First-principles data

[DFT-r2SCAN] monoclinic LYBO (Li6Y(BO3)3) (P2_1/c, no. 14): field gradient Vzz (Y) = 4.59 ×10²¹ V/m², field gradient's asymmetry (Y) = 0.37
[r²SCAN+rVV10] monoclinic Cs2U2PuTe6 (C2/m, no. 12): field gradient Vzz (Cs) = -7.76 ×10²¹ V/m², field gradient's asymmetry (Cs) = 0.08, quadrupole coupling size (Cs) = 0.643 MHz, highest NQR line (Cs) = 0.138 MHz
[DFT-r2SCAN] monoclinic CaSbF5 (P2_1/c, no. 14): field gradient Vzz (Ca) = 2.85 ×10²¹ V/m², field gradient's asymmetry (Ca) = 0.42, quadrupole coupling size (Ca) = 2.81 MHz, highest NQR line (Ca) = 0.590 MHz, field gradient Vzz (Sb) = -29.3 ×10²¹ V/m², field gradient's asymmetry (Sb) = 0.19
[r²SCAN+rVV10] orthorhombic La4CBiSb (Cmcm, no. 63): field gradient Vzz (C) = 1.47 ×10²¹ V/m², field gradient's asymmetry (C) = 0.03, field gradient Vzz (Bi) = -10.6 ×10²¹ V/m², field gradient's asymmetry (Bi) = 1, quadrupole coupling size (Bi) = 109 MHz, highest NQR line (Bi) = 16.5 MHz